Calculated properties

Nd3MoO7 (P2_12_12_1, no. 19); r2SCAN+U; hole eff. mass (a direction): 2.8 m_e; hole effective mass along the b axis: 16 m_e